First-principles data

formula, system, theory, remark, result
amorphous Al2O3 with 7.2 OH/nm², "reaction [C6H13S]* + MoCl5 → Cl* + [C6H13S]MoCl4 at a full inhibitor layer of hexanethiol (bound by HexSH + OH* → C6H13S* + H2O; 4.5 per nm²), less one molecule per cell,, 1.11 nm² cell, gas at 10 Pa", transition-state theory on HSE06-D3(BJ)//r²SCAN+rVV10, not checked against measurements; in the adsorbed product the ligand only bridges to the surface; one patch of a glass that a learned potential made; the separated products may be too high; the slab has a lower form; with estimated vibrations, Arrhenius activation energy of desorption of the gaseous product (400 °C) 1.68 eV; log10 of the rate constant of desorption of the gaseous product in s⁻¹ (400 °C) 8.9
amorphous SiO2 with 4.1 OH/nm², "reaction O-H* + SiMe3(NEt2) → O-SiMe3* + HNEt2 (SiMe3(NEt2) = (diethylamino)trimethylsilane), 1.45 nm² cell, gas at 10 Pa", transition-state theory on rev-vdW-DF2//r²SCAN+rVV10, not checked against measurements; one patch of a glass that a learned potential made; the reference surface relaxed to a lower form; the slab has a lower form, Arrhenius activation energy of desorption of the gaseous product (250 °C) 0.39 eV; log10 of the rate constant of desorption of the gaseous product in s⁻¹ (250 °C) 12.9
amorphous HfO2 with 6.7 OH/nm², "reaction [C6H6N]* + Hf(MeCp)2Me2 → Me* + [C6H6N]Hf(MeCp)2Me (Hf(MeCp)2Me2 = dimethylbis(methylcyclopentadienyl)hafnium) at a full inhibitor layer of aniline (bound by aniline + OH* → C6H6N* + H2O; 4.2 per nm²), 1.19 nm² cell, gas at 10 Pa", transition-state theory on rev-vdW-DF2//r²SCAN+rVV10, not checked against measurements; one patch of a glass that a learned potential made; with estimated vibrations, Arrhenius activation energy of desorption of the gaseous product (250 °C) 1.01 eV; log10 of the rate constant of desorption of the gaseous product in s⁻¹ (250 °C) 10.1
amorphous MoO3 with 4.1 × 10¹⁴ OH/cm² (model of Mo native oxide), "reaction O-H* + Hf(OiPr)4 → O-Hf(OiPr)3* + iPrOH (Hf(OiPr)4 = tetraisopropoxohafnium), 1.46 nm² cell, gas at 10 Pa", transition-state theory on HSE06-D3(BJ)//r²SCAN+rVV10, not checked against measurements; an upper limit; one patch of a glass that a learned potential made; with estimated vibrations, Arrhenius activation energy of desorption of the gaseous product (250 °C) 0.83 eV; log10 of the rate constant of desorption of the gaseous product in s⁻¹ (250 °C) 7.9